CaSmCuO$_{3}$Cl [P4/nmm], evaluated at temperature T = 300 K by r²SCAN => cubic-to-harmonic force ratio in percent at classical thermal displacements 17, four-phonon percentage of the total scattering rate of heat-carrying phonons 10, coherence contribution to lattice thermal conductivity in percent 12
Ba2Y2O5 [C2/m], at 300 K by r²SCAN => cubic-to-harmonic force ratio in percent at classical thermal displacements 14, four-phonon percentage of the total scattering rate of heat-carrying phonons 6, coherence contribution to lattice thermal conductivity in percent 7
BiMnSe$_{2}$Br [Pnma] by HSE06 => ion-clamped dielectric constant 8.57, refractive index (RI) 2.93, n$_{max}$ − n$_{min}$ 0.409, R (below E$_{g}$) 0.241, optical polarizability 21.8 Å³ per formula unit
TmBi2O4I [P4/mmm], electrons by HSE06 => max. power factor/τ (T = 300 K) 2.2 ×10¹⁰ W/(m K² s), max. power factor/τ (T = 600 K) 6.0 ×10¹⁰ W/(m K² s), max. power factor/τ (T = 900 K) 11 ×10¹⁰ W/(m K² s)
MgZn$_{2}$TeO$_{6}$ [C2/c] by r²SCAN => Mg a-axis RMS displacement at 298 K 0.090 angstrom, rms displacement of Mg along the b axis at 298 K 0.069 angstrom, rms displacement of Mg along c at 298 K 0.067 angstrom, Zn a-axis RMS displacement at 298 K 0.079 angstrom, rms displacement of Zn along the b axis at 298 K 0.080 angstrom, rms displacement of Zn along c at 298 K 0.078 angstrom
BiGaO3 [P4mm], holes by HSE06 with spin–orbit coupling => S (300 K, doping 1e+18 cm⁻³) 550 uV/K, S (300 K, doping 1e+19 cm⁻³) 353 uV/K, S (300 K, doping 1e+20 cm⁻³) 167 uV/K, S (300 K, doping 1e+21 cm⁻³) 55 uV/K
Ba$_{2}$TiOF$_{6}$ [Cc], free holes by HSE06 with spin–orbit coupling => S (300 K, doping 1e+18 cm⁻³) 696 uV/K, S (300 K, doping 1e+19 cm⁻³) 497 uV/K, S (300 K, doping 1e+20 cm⁻³) 298 uV/K, S (300 K, doping 1e+21 cm⁻³) 94 uV/K
RhAsS [Pca2$_{1}$] by r²SCAN => computed E$_{g}$^dir 1.76 eV
Sr$_{4}$N$_{2}$HBr [R$\bar{3}$m] by r²SCAN (remark: without LO-TO splitting) => top zone-centre optical mode 768 cm^-1
Nd$_{3}$GaO$_{6}$ [Cmc2$_{1}$] by r²SCAN => pressure coefficient of the highest-frequency mode 3.8 cm-1/GPa, mode Grüneisen parameter of the highest-frequency phonon 0.80, lowest mode Grüneisen parameter γ$_{i}$, excluding modes below 50 cm-1 0.2, bulk modulus 136 GPa
ZnSiF6 [R-3], at 600 K by r²SCAN => cubic-to-harmonic force ratio in percent at classical thermal displacements 20, four-phonon percentage of the total scattering rate of heat-carrying phonons 21, coherence contribution to lattice thermal conductivity in percent 18
calcium diazenide (CaN$_{2}$) [I4/mmm] by r²SCAN => E$_{form}$ -0.6 eV per atom
MnGa$_{2}$TeO$_{8}$ [Cmmm], evaluated at temperature T = 600 K by r2SCAN+U => cubic-to-harmonic force ratio in percent at classical thermal displacements 17, four-phonon percentage of the total scattering rate of heat-carrying phonons 14, coherence contribution to lattice thermal conductivity in percent 5
zinc selenite (ZnSeO$_{3}$) [P2$_{1}$/c] by r²SCAN => O a-axis RMS displacement at 298 K 0.124 angstrom, rms displacement of O along the b axis at 298 K 0.124 angstrom, rms displacement of O along c at 298 K 0.118 angstrom
ZnIn$_{3}$AsSe$_{4}$ [P1] by r2SCAN+rVV10 => energy above the ground-state hull 6 meV atom⁻¹, atomization energy per atom 3.26 eV per atom, density 5.42 g/cm3
FeAlO(PO$_{4}$) [P2$_{1}$/c], evaluated at temperature T = 600 K by r2SCAN+U => lattice thermal conductivity 3.2 W/m-K, phonon thermal conductivity of the isotopically pure crystal 3.2 W/m-K, lattice thermal conductivity at a grain size of 100 nm 2.5 W/m-K, lattice thermal diffusivity α$_{L}$ 1.1 mm²/s, C$_{V}$/V 2.80 MJ/(m³ K), heat-capacity-weighted phonon–phonon linewidth in per cent of frequency 3.7